Simulation summary

At the DFT (LDA) level, a free-standing 2D crystal of ordered Sn0.75Ge0.25S0.25Se1.75 in No. 6 (layer count 2) (remark: doubtful) shows a conduction-band effective mass of 0.30 mₑ.